With DFT (LDA), we obtain for hexagonal CdNi₅ in P6̄2m a magnetic moment of 0.35 μB per atom.